First-principles data

PBE0-D3(BJ)//ωB97X-D3(BJ) predicts that the gas-phase dissociative ionization e⁻ + AcOEt → CH3CH2OCO⁺ + CH3 + 2 e⁻ (parent molecule: ethyl acetate) has an E_th (thermochemical, 0 K) of 10.99 eV. RPBE on rescaled PBEsol geometries gives the A-type step on the (111) surface of cobalt disilicide (CoSi2) (CaF2-type, no reconstruction, vicinal (335) with 11.9 Å wide terraces ending in a complete Si-Co-Si trilayer, step one trilayer high, 2nd-lowest-energy edge (PBEsol, mid-range μ), stoichiometric, minimum edge CN = 5 on Si) (remark: the same calculation in r2SCAN+rVV10 missed its lab check) an energy to form one repeat length of step edge of 992 meV and a step formation energy β per unit length of 260.5 meV/Å. hybrid DFT (HSE06) predicts that a vacancy of Pd in free-standing monolayer PdSe2 (pentagonal) (remark: such values missed their lab check) has a (-/2-) CTL above the VBM of 2.44 eV, a (-/2-) CTL below the CBM of -0.23 eV and an ε(-1/-2) − E_vac of -3.54 eV. r2SCAN on rescaled RPBE geometries gives C migration by the interstitial mechanism in Ni (Fm-3m) (ferromagnetic) (remark: the same calculation in RPBE missed its lab check on diffusivities; this functional tends to overestimate metals' moments) a migration barrier for 3D diffusion without ZPE correction of 1.69 eV and an E_m for 3D diffusion (incl. RPBE ZPE) of 1.66 eV. harmonic transition-state theory on optB88-vdW//rev-vdW-DF2 predicts that the reaction cyclo[CCCHCHCHCH]* → CCHCHCHCHC* on Si-terminated C54-TiSi2(111) (remark: the same calculation in rev-vdW-DF2 missed its lab check on barriers; the surface itself rearranges; a much lower path may exist) has a 200 °C forward rate constant, log10(k/s⁻¹) of -9.4, a 300 °C forward rate constant, log10(k/s⁻¹) of -5.5, a 400 °C forward rate constant, log10(k/s⁻¹) of -2.8 and a log10 k_r (s⁻¹) for the reverse reaction at 300 °C of 3.2. r2SCAN+rVV10 gives the reaction Si-O + NH3 → Si-NH2 + H-O of one molecule with one Si-O bond in FSG (SiOF) with 7 at.% F (modeled as Si36F8O68) (single typical site: bond length 1.62 Å, Si under attack with 4 O neighbors, departing O with 2 Si neighbors and a bond angle of 150°) (remark: the glass is a bond-switching model) a zero-point vibrational energy correction for the pre-reactive complex with respect to the separated molecule and glass of 0.07 eV, a zero-point energy correction to the transition-state energy relative to the free gas and the empty glass of 0.07 eV and a ZPVE contribution to the reaction energy ΔE_r (w.r.t. the gas-phase reactant and guest-free glass) of 0.10 eV. ωB97X-D3(BJ) predicts that the transition state of the gas-phase abstraction Ir(EtCp)(chd) + H → Ir(cyclo[CH2CHCHCHCHCH])(EtCp) + H2 (doublet path; chd: 1,3-cyclohexadiene) has a bond-breaking C···H distance of 1.30 Å, a Mayer bond order of the scissile carbon–hydrogen bond of 0.52, an incipient H–H bond length of 0.98 Å and a Mayer bond order (MBO) of the H–H bond being formed of 0.45. HSE06 + one-dimensional multiphonon theory predicts that Sr on Hf's site in monoclinic HfO2 (P21/c) (net spin 1 μB at charge -1 and 0 μB at charge -2) (remark: one charge is never the lowest (negative U); the host also self-traps holes; from an extrapolated curve; near or past the s-wave limit, so it only shows fast capture; such values missed their lab check badly, and real capture can be far faster) has a hole-capture cross section of the -2 charge state at 300 K, direct multiphonon process of 5.5e-14 cm², a hole-capture cross section of the -2 charge state at 150 K, direct multiphonon process of 1.2e-13 cm², a hole-capture cross section of the -2 charge state at 450 K, direct multiphonon process of 3.2e-14 cm², a direct multiphonon rate coefficient for hole capture at T = 300 K into the defect with initial charge q = -2 of 3.6e-07 cm³/s and an E_a(σ_p) near 300 K, q = -2 before capture of -0.03 eV. DFT (PBEsol) gives the band of the C-H stretch of CH3 bonded to N (the highest in wavenumber of 3 such; one mode per cell) at the reacting site after the step SiMe3(NMe2) → SiMe3* + NMe2* on clean α-Al2O3(0001) surface (cell area 1.4 nm²) (remark: such values missed their lab check in r2SCAN+rVV10; the product may have lower forms) a wave number (harmonic) of 2988 1/cm. DFT (r2SCAN) predicts that an O atom (neighbours Ga at 1.88 Å (which has 3 O), In at 2.12 Å (6 O), In at 2.17 Å (6 O); 3.1 Å from the defect) at an O vacancy (charge 0; the missing O was bonded to 1 In and 2 Ga; nearest metals Ga at 1.5 Å, Ga at 1.6 Å, In at 2.3 Å, In at 3.5 Å and Ga at 3.6 Å) in amorphous ternary oxide containing indium and gallium in a mole ratio of 1 to 1 (remark: such values missed their lab check; a learned potential made the glass; includes a lasting rearrangement of the glass) has a ¹⁷O quadrupolar coupling constant C_Q of 5.05 MHz and an asymmetry parameter of the nuclear quadrupole interaction of 0.73. r2SCAN+rVV10 gives one CO2 molecule in amorphous hydrogenated silicon carbide (a-SiC:H) containing 42 at.% hydrogen (Si40C44H60 model) (at one supercell's bottleneck, with a closest O–H contact of 2.07 Å and its centre 1.45 Å from the nearest atom of the empty host) (remark: the glass is a bond-switching model; for the intact gas, which may also react with the glass; the barrier is only a lower bound for its path) a length of the activated jump of 1.2 Å, a maximum net displacement of a glass atom in the jump over the barrier of 2.0 Å, an energy barrier for that single jump from its higher-energy side at coarser settings of 0.07 eV and an E_TS − E(deeper site) for that single hop at coarser settings of 0.19 eV. HSE06 on r2SCAN geometries gives tellurium-doped germanium (Fd-3m) with a substitutional dopant concentration of 8.1×10²⁰ cm⁻³ (1.85 at.%) (periodic dopants in charge state q = 0, undoped lattice parameters from r2SCAN, w/o SOC, CB edge taken as E_c(L)) (remark: this method missed its lab check) a ΔE_BM (pristine host, rigid-band model, equal electron density) of 0.615 eV, a rigid-band conductivity effective mass of the pure host at the same free-electron density of 0.212 m_e and an unscreened intraband plasma energy ħω_p of the dopant-free host with the Fermi level rigidly shifted to the same electron density of 3.24 eV. r2SCAN-D4//ωB97X-D3(BJ) gives the gas-phase dissociative electron attachment e⁻ + TiCl3(NEtMe) → TiCl3 + NEtMe⁻ (remark: not checked against measurements) an E_th (thermochemical, 0 K) of 2.68 eV. RPBE on r2SCAN geometries gives the coherent twin boundary on (111) in Pb (Fm-3m) (remark: not checked against measurements) a fault energy per unit area of 22.8 mJ/m². rev-vdW-DF2 predicts that F–P bond cleavage in adsorbed PF, leaving F* and P*, on NiAl(110) with mixed Al/Ni termination (remark: not checked against measurements) has a ΔE of reaction with adsorbates at infinite separation of -0.68 eV. r2SCAN+rVV10 predicts that parallel-stacked bilayer PtS2 (AbC AbC) (stacking listed bottom to top, anions in uppercase) has a perpendicular distance between facing atomic planes of neighbouring layers of 2.773 Å, an interlayer shear phonon frequency with the layers treated as rigid of 23.7 1/cm and a rigid-layer breathing mode frequency of 25.2 1/cm. DFT (PBEsol) gives the antipolar Pbca phase of ZrO2 with 6.25% Si substitution on the cation sublattice (coherent with the (111) plane of the polar phase at +3% biaxial strain, in its own most stable orientation, one SQS supercell (Zr30Si2O64)) (remark: not checked against measurements) a calculated electronic band gap (counting any defect levels) of 3.40 eV. RPBE//rev-vdW-DF2 gives C2H2* + O* -> CHC* + OH* on Mo (321) (remark: not checked against measurements) a ΔE of reaction with adsorbates at infinite separation of 0.47 eV. r2SCAN+rVV10 predicts that polar orthorhombic (Pca21) Hf0.5Zr0.5O2 with La on 12.5% of the cation sites and compensating vacancies on 3.12% of the O sites ((111) film at +2% biaxial strain, one quasi-random Hf14Zr14La4O62 cell, single domain, axis 1 the long one and 3 along the polarization as counted from fluorite) (remark: not checked against measurements; the polar phase is strongly distorted) has an elastic constant C11 of 253 GPa, an elastic constant C22 of 330 GPa, an elastic constant C33 of 342 GPa, an elastic constant C23 of 113 GPa, an elastic constant C13 of 92 GPa and an elastic constant C12 of 93 GPa. r2SCAN+rVV10 predicts that the reaction SiH2Cl* → SiHCl* + H* (decomposition of an adsorbed fragment; the group's H moves to a surface Ge atom that is bonded to its site, and its Si atom bonds to a surface Ge atom that is bonded to its site) at neighbouring atoms of two dimers in one row (Ge-SiH2Cl and Ge-Cl) on otherwise uncovered germanium (001) surface with 2×1 periodicity (2.56 nm² surface cell) has a TS distance between the H and Ge atoms that become bonded of 1.60 Å, a TS distance between the Si and Ge atoms that become bonded of 2.55 Å, a R(Si-H) in the transition-state geometry, bond broken of 2.20 Å and a lower bound on the size of the imaginary frequency along the reaction coordinate at the TS of 220 1/cm. rev-vdW-DF2 gives SiH4 adsorbed on (112)-oriented, Si-terminated tetragonal MoSi2 after prior adsorption of 7.3 O atoms/nm² (surface cell area 1.24 nm²) (remark: the surface itself rearranges; the layer rearranges into a lower form than its reference; the layer has a lower arrangement that the search missed; may include a further rebuilding of the surface) a Bader net charge Q_ads of 0.03 e, a Δφ on adsorption of -0.28 eV and a largest harmonic frequency of the adsorbed species of 2203 1/cm. DFT (r2SCAN) predicts that silicon in place of an tungsten atom in amorphous W36Si14N50 (averaged over sites) (remark: not checked against measurements; a learned potential made the glass; some hops don't start from their lowest state; some hops end in hardly any well; the glass settled further at some sites; some hops differ from the host atom's; sites were chosen for an easy hop of the host's atom) has a vacancy-hop activation energy relative to W self-diffusion (migration barrier difference minus binding energy) of -1.03 eV. r2SCAN on HSE06 geometries gives Al on N's site in wurtzite AlN (P63mc) (charge +1, spin 3/2, about C3v symmetry, nucleus: Al with 3 N at 1.85 to 1.86 Å and 1 Al at 2.37 Å, 2.37 Å from the atom with the most spin, mean of 3 alike) a quadrupole coupling constant C_Q(²⁷Al) of 7.48 MHz and an atomic spin population (Voronoi partitioning) of 0.237 electrons. DFT (PBEsol) predicts that Al-substituted rutile TiO2 (8-f.u. supercell, 2 Al_Ti, 1 oxygen vacancy) (lowest-energy configuration found, (110) film under 0% biaxial strain, space group Cm, ideal rutile axes with a ≤ b, single domain at 0 K and constant strain) (remark: the same calculation in r2SCAN+rVV10 missed its lab check; undoped rutile TiO2 comes out much too soft) has a cross-plane relative permittivity ε_r from the D–E chord between ±1 MV/cm of 28.9, a change in out-of-plane polarization from 0 to 1 MV/cm, for the stiffer sign of the field of 2.37 μC/cm2 and a stored energy density at an out-of-plane field of 1 MV/cm in the stiffer direction of 1.17 J/cm³.